Task: estimate the DFT (PBEsol) result for interfacial P at coincident Cu(111)/w-AlN(0001̄) (N-terminated) (solute coverage 1 atom per 0.72 nm², 13:9 coincidence cell, 13.9° rotation, AlN strained -2.2% and -2.2%) (remark: the same calculation in r2SCAN missed its lab check; an idealized interface, with no sites tried inside the AlN; the cell's two interfaces act on each other across the thin layer; the fracture surfaces are metastable; the conductor would break within itself first).
Answer: Rice-Wang strengthening energy per solute atom (positive = strengthening, negative = embrittling), solute remaining on the Cu surface -1.05 eV

Task: estimate the DD-r2SCAN result for the (v(O) + v(Zn)) complex in B4 zinc oxide (N↑ − N↓ equivalent to 1 μB at q = +1 and 0 μB at q = 0) (remark: the carrier changes its orbital on the way; from an extrapolated curve; such barriers missed their lab check, and real ones can be far lower).
Answer: classical barrier for hole capture at charge state 0 (configuration-coordinate diagram) 0.01 eV

Q: What does harmonic transition-state theory on optB88-vdW//rev-vdW-DF2 give for the reaction MoO2Cl2* → MoOCl2* + O* on Si-terminated tetragonal MoSi2(112) precovered with 5.6 I per nm² (1.24 nm² cell) (remark: the same calculation in rev-vdW-DF2 missed its lab check on clean surfaces' barriers; the surface itself rearranges; the layer rearranges into a higher form than its reference, and a lower one may exist; the search may have missed a lower arrangement of the layer; may be too fast, as any rise to the separated fragments isn't counted)?
A: The log10(k1/s⁻¹), forward step, T = 200 °C is 7.5, the log10(k1/s⁻¹), forward step, T = 300 °C is 8.5, the log10(k1/s⁻¹), forward step, T = 400 °C is 9.2 and the log10(reaction probability per collision from the gas) at 300 °C, site blocking by the layer ignored is 0.0.

Task: estimate the LAK on r2SCAN geometries result for an O atom (bonded to 2 In and 1 Ga; 3.20 Å from the defect) at interstitial H (charge +1; as a hydroxyl; nearest metals In at 2.5 Å, In at 2.6 Å, In at 2.8 Å, Ga at 2.9 Å and In at 3.0 Å) in amorphous oxide of In and Ga in the atomic ratio 2:1 (remark: such values missed their lab check; a learned potential made the glass; includes a lasting rearrangement of the glass).
Answer: ¹⁷O C_Q 3.21 MHz

Q: What does HSE06 on r2SCAN+rVV10 geometries give for antipolar orthorhombic (Pbca) HfO₂ co-doped with 3.12 cat.% Ba and 6.25 cat.% Nb (relaxed lattice parameters and positions (zero stress), one Hf₂₉Nb₂BaO₆₄ SQS, no configurational averaging) (remark: not checked against measurements)?
A: The energy of the highest filled state with respect to the polar Pca2_1 phase's, with the anions as the alignment reference is 0.08 eV and the conduction-band offset relative to the polar Pca21 phase (anion-aligned) is 0.04 eV.

Q: What does DFT (r2SCAN) give for a single O atom inserted into amorphous TaB₂ (in one cell, at the most stable site, with nearby atoms B 1.43, Ta 2.07, Ta 2.12, Ta 2.31 Å away) (remark: a learned potential made the glass)?
A: The Bader atomic charge q(O) is -1.49 e, the approximate partial molar volume of oxygen (per atom) is 8.7 Å³ and the maximum atomic displacement in the host (occurring for B) is 1.36 Å.

Q: What does r2SCAN+rVV10 give for EtOH adsorbed on bare Ge(111), with adatoms and rest atoms (2×2) (intact molecule, surface coverage 0.60 nm^-2) (remark: this method missed its lab check)?
A: The E_ads (negative for stable adsorption) is -0.47 eV.

Q: What does DFT (r2SCAN) give for an Ag(Ga) center in zinc-blende gallium phosphide (most stable configuration of each charge state) (remark: the spin is unsure; not checked against measurements)?
A: The relaxation volume ΔV_rel of the 0 charge state is 4.2 Å³, the minimum dE_f/dε over defect orientations for biaxial tensile strain in the (001) plane, charge state 0 is -60 meV/%, the (dE_f/dε_∥)_max over orientations, (001) biaxial strain, tension positive, q = 0 is -10 meV/%, the minimum ∂E_form/∂ε over orientations, uniaxial tension along [110] with lateral relaxation, charge state 0 is -67 meV/% and the rate of change of the formation energy with uniaxial-stress tensile strain along [110], q = 0, highest value over orientations is 8 meV/%.

Q: What does ωB97M-V//ωB97X-D3(BJ) give for the gas-phase protolytic ligand exchange SiH₂(N(CH₃)₂)(NH₂) + NH₃ → SiH(N(CH₃)₂)(NH₂)₂ + H₂?
A: The κ_Eck at 100 °C for the highest-lying TS is 4.9, the κ_Eck at 200 °C for the highest-lying TS is 2.4, the κ_Eck at 300 °C for the highest-lying TS is 1.8 and the κ_Eck at 400 °C for the highest-lying TS is 1.5.

Q: What does HISS give for O_i near the interfaces of the Hf₀.₅Zr₀.₅O₂/SiO₂/Si(001) stack (1.9 Å into the amorphous Hf0.5Zr0.5O2 from interface 3, the second interface of SiO2 with Hf0.5Zr0.5O2, bonded to 1 Hf + 1 O + 1 Zr at charge 0, bonded to 1 Hf + 1 Zr at charge -2) (remark: one site in one model; one charge is only metastable; includes a wider rearrangement of the stack; the defect moves or rebonds away from this site; not converged with the cell's size; its depth differs with its charge; the same calculation in HSE06 missed its lab check)?
A: The Et − Ev (0/-2), Si is -1.53 eV.

Q: What does PW6B95-D3(BJ)//ωB97X-D3(BJ) give for the gas-phase protolysis TaCl4F + HF → TaCl3F2 + HCl (remark: the same calculation in ωB97M-V missed its lab check on activation energies)?
A: The H(TS) − H(separated reactants) at 298 K on the singlet (S = 0) surface is -4.1 kJ mol⁻¹.

Q: What does RPBE on rescaled PBEsol geometries give for atomic carbon adsorbed on the (110) surface of ruthenium aluminide (Pm3̄m, No. 221) (surface: vicinal (5 4 1̄) (no reconstruction), step-edge direction: [11̄1], terrace width: 10.9 Å, coverage: 1 C per 10.3 Å of step) (remark: the same calculation in r2SCAN+rVV10 missed its lab check)?
A: The energy gain on moving from the preferred terrace site to the preferred step site (positive if more stable at the step) is 0.57 eV, the change in step energy per unit length on moving C from the terrace to the step is -54 meV/Å, the log₁₀ of the step/terrace Boltzmann population ratio per site at 25 °C (lowest-energy site of each, dilute limit) is 9.6, the log₁₀ of the step/terrace Boltzmann population ratio per site at 200 °C (lowest-energy site of each, dilute limit) is 6.1 and the log₁₀ of the step/terrace Boltzmann population ratio per site at 400 °C (lowest-energy site of each, dilute limit) is 4.3.

Task: estimate the r2SCAN+rVV10 result for an individual Fe atom on the (0001) surface of Ti (no chemical reaction with the support) (remark: this method missed its lab check; the slab's magnetism may be an artefact).
Answer: adsorption energy relative to the isolated gas-phase atom (positive = exothermic) 3.91 eV

Q: What does LAK on r2SCAN geometries give for an O atom (bonded to 2 Ga and 1 Zn; 2.73 Å from the defect) at interstitial H (charge +1; as a hydroxyl; nearest metals Zn at 2.5 Å, Zn at 2.5 Å, In at 2.6 Å, In at 2.7 Å and In at 2.8 Å) in amorphous In-Ga-Zn oxide (In:Ga:Zn = 1:3:2) (remark: such values missed their lab check; a learned potential made the glass)?
A: The ¹⁷O C_Q is 4.98 MHz.

Task: estimate the HSE06 at r2SCAN's lattice result for the (B(Be) + Hᵢ) complex in alpha-beryllium oxide (q = -4, point group C1) (remark: the structure may be metastable in r2SCAN).
Answer: bond length r(B–H) in the defect centre 1.160 Å

Task: estimate the r2SCAN+rVV10 result for Pca2₁ Hf₀.₅Zr₀.₅O₂ with Sr on 6.25% and Nb on 12.5% of the cation sites (unstressed, a single quasi-random Hf₁₃Zr₁₃Nb₄Sr₂O₆₄ supercell, uniform P reversal in which polar and spacer layers trade places) (remark: not checked against measurements; another path to the same state is lower).
Answer: polarisation switching barrier 62.7 meV per formula unit

Task: estimate the DD-r2SCAN result for the (Ca(Al) + Mg(Al)) complex in corundum (alumina) (most stable configuration of each charge state) (remark: not checked against measurements).
Answer: relaxation volume ΔV_rel of the 0 charge state 17.6 Å³, formation energy sensitivity to equibiaxial tensile strain in the (001) plane for the defect with charge 0, ∂E_form/∂ε -507 meV/%, minimum ∂E_form/∂ε over orientations, uniaxial tension along [100] with lateral relaxation, charge state 0 -240 meV/% and rate of change of the formation energy with uniaxial-stress tensile strain along [100], q = 0, highest value over orientations -130 meV/%

Task: estimate the HSEsol result for a Ca(Sn) center in rutile tin dioxide (most stable configuration of each charge state) (remark: not checked against measurements).
Answer: defect relaxation volume in charge state -1 at EF = E_VBM 11.8 Å³ and defect relaxation volume in charge state -1 at EF = E_CBM 3.2 Å³

Task: estimate the RPBE at r2SCAN's lattice result for the (Si(C) + Nᵢ) complex in 4H-silicon carbide (4H polytype, charge +1, C1 symmetry, local vibrational mode: the highest of 5).
Answer: harmonic vibrational frequency 1066 cm-1

Q: What does hybrid DFT (HSE06) give for the (Hf(Ga) + Oᵢ) complex in beta-gallium oxide (charge 0, spin 1/2, on the Ga site with 6 O at a mean 2.00 Å, about C1 symmetry, nucleus: O with 3 Ga at 1.84 to 1.94 Å, 2.2 Å from the atom with the most spin) (remark: this charge is never the stable one)?
A: The ¹⁷O principal hyperfine coupling constant (smallest in magnitude) is -22.7 MHz, the intermediate-magnitude principal value of the ¹⁷O hyperfine tensor is -23.3 MHz, the largest-magnitude principal value of the ¹⁷O hyperfine tensor is -90.4 MHz and the core contribution to the ¹⁷O Fermi contact term is 18.6 MHz.

Q: What does optB88-vdW//rev-vdW-DF2 give for Mo(CH₂CHCH₂)₄* → Mo(CH₂CHCH₂)₃(CH₂CHCH)* + H* on Mo(110) precovered with 11.4 H/nm² (surface cell area 1.75 nm²) (remark: the same calculation in rev-vdW-DF2 missed its lab check on clean surfaces' barriers)?
A: The activation energy from the adsorbed reactant is 0.32 eV.

Q: What does HISS give for a Se(O) center in monoclinic zirconia (O sublattice position coordinated by 4 Zr atoms, mean separation 2.21 Å, total spin magnetization 0 μB (charge state +6), 1 μB (charge state +5), metastable state of the +6 defect) (remark: it has rearranged away from the named sites; one charge is never the lowest (negative U); an unsure charge correction; one vibration describes it poorly; such values missed their lab check)?
A: The mean number of phonons emitted (Huang–Rhys factor) on relaxing in charge state +6 from the charge +5 geometry is 85, the effective phonon frequency ħΩ for charge state +6 in the +6/+5 configuration coordinate diagram is 26 meV, the mean number of phonons emitted (Huang–Rhys factor) on relaxing in charge state +5 from the charge +6 geometry is 150 and the effective phonon frequency ħΩ for charge state +5 in the +6/+5 configuration coordinate diagram is 21 meV.

Q: What does r2SCAN+rVV10//rev-vdW-DF2 give for H split-off from the Ru(C₆H₆)(chd) adsorbate, leaving Ru(cyclo[CCHCHCHCHCH])(chd)* and H*, on Ru(0001) precoated with 7.5 CO per square nanometre (1.59 nm² cell, chd: 1,3-cyclohexadiene) (remark: the same calculation in rev-vdW-DF2 missed its lab check on clean surfaces' barriers)?
A: The activation energy from the adsorbed reactant is 1.15 eV.

Q: What does r2SCAN+rVV10 give for polar orthorhombic (Pca21) ZrO2 with N on 3.12% of the anion sites and compensating vacancies on 1.56% of the O sites ((111) film at +2% biaxial strain, Zr32O61N2 cell, uniform polarization reversal through the tetragonal structure) (remark: the tetragonal structure is distorted)?
A: The volume per cation site (TS) is 34.51 Å³ and the calculated bandgap energy (at the transition state) is 3.82 eV.

Q: What does rev-vdW-DF2 give for the band of the symmetric Al-C stretch of CH3 bonded to Al (mixed with the rock of CH3 bonded to Al; one mode per cell) at the reacting site before the step O-H* + O-AlMe2* → (O)2AlMe* + CH4 (earlier: AlMe3 monomer binds at O-H and loses Me as CH4) on a-InGaZnO₄ terminated by OH at an areal density of 6.9 nm⁻² (cell area 1.2 nm²) (remark: such values missed their lab check in r2SCAN+rVV10; one small patch, and a learned potential made the glass)?
A: The harmonic frequency is 575 cm-1.

Q: What does harmonic transition-state theory on r2SCAN+rVV10//rev-vdW-DF2 give for the surface reaction WF₆* → WF₅* + F* on silicon-terminated tetragonal WSi₂(112) precovered with 4.8 CH₃/nm² (surface cell area 1.24 nm²) (remark: the same calculation in rev-vdW-DF2 missed its lab check on clean surfaces' barriers; the layer rearranges into a higher form than its reference, and a lower one may exist; DFT didn't follow the whole path; may be too fast, as any rise to the separated fragments isn't counted)?
A: The log10(k1/s⁻¹), forward step, T = 200 °C is -7.6, the log10(k1/s⁻¹), forward step, T = 300 °C is -4.1, the log10(k1/s⁻¹), forward step, T = 400 °C is -1.7 and the log10(reaction probability per collision from the gas) at 300 °C, site blocking by the layer ignored is -14.9.

Q: What does TASK give for an O vacancy near the interface of HfO2 on Ga-terminated GaAs(001) (0.4 Å into the amorphous HfO2 from interface 2, the lower cation-terminated (001) face of GaAs against HfO2, at a site bonded to 2 Ga + 1 Hf) (remark: one site in one model; a lower structure may be missing; the same calculation in HSE06 missed its lab check)?
A: The effective correlation energy U for defect charge q = +1 is -0.64 eV.

Q: What does DFT (r2SCAN) give for Ru substituting for Sc at the coincidence interface of Al3Sc(111) with N-terminated wurtzite AlN(000-1) (substituting for Sc 3.2 Å from the interface plane, one solute atom per 1.16 nm², matched at 4:13 surface cells, rotated by 13.9°, AlN strained by 3.2% and 3.2%) (remark: not checked against measurements; an idealized interface, with no sites tried inside the AlN)?
A: The E_seg relative to a substitutional site in bulk Al₃Sc (negative if bound) is -0.45 eV.

Task: estimate the DFT (r2SCAN) result for a Zn atom (bonded to 4 O; 2.64 Å from the defect) at an O vacancy (charge +2; the missing O was bonded to 4 Zn; nearest metals Zn at 2.0 Å, Zn at 2.2 Å, Zn at 2.6 Å, Zn at 2.9 Å and Zn at 3.3 Å) in amorphous Ga-Zn oxide (Ga:Zn = 1:5) (remark: such values missed their lab check; a learned potential made the glass; the sign means little, as η is near 1).
Answer: ⁶⁷Zn quadrupolar coupling constant C_Q 11.1 MHz and quadrupole asymmetry parameter η 0.98

Q: What does harmonic transition-state theory on r2SCAN+rVV10//rev-vdW-DF2 give for PtO(CH₂CHCH₂)* dissociation into PtO* and CH₂CHCH₂* on Pt(111) (remark: the same calculation in rev-vdW-DF2 missed its lab check on barriers; DFT didn't follow the whole path)?
A: The log10(k1/s⁻¹), forward step, T = 200 °C is 7.6, the log10(k1/s⁻¹), forward step, T = 300 °C is 8.6, the log10(k1/s⁻¹), forward step, T = 400 °C is 9.2 and the lg(k_rev/s⁻¹) at 300 °C, site-normalised, unit coverages is 7.8.

Task: estimate the DFT (PBEsol) result for the band of the C-O stretch of CO bonded to three Cu (one mode per cell) at the reacting site after the step Mo(CO)6 → Mo(CO)5* + CO* on bare (111)-oriented Cu (cell area 0.9 nm²) (remark: not checked against measurements; the product may have lower forms).
Answer: IR band intensity per simulation cell (electric field along the surface normal) 25 km/mol

Task: estimate the DFT (r2SCAN) result for an In atom (bonded to 5 O; 3.41 Å from the defect) at interstitial H (charge +1; as a hydroxyl; nearest metals Zn at 2.4 Å, In at 2.6 Å, In at 2.8 Å, In at 2.8 Å and In at 3.4 Å) in amorphous oxide of In and Zn in the atomic ratio 2:1 (remark: not checked against measurements; a learned potential made the glass; includes a lasting rearrangement of the glass; without the cell's charged background, about 0.2 eV higher per unit of positive charge; with the core hole its sign may differ).
Answer: initial-state In 1s binding energy relative to the average for indium in the defect-free film -0.39 eV and defect-induced initial-state shift in the In 1s binding energy of the same atom -0.12 eV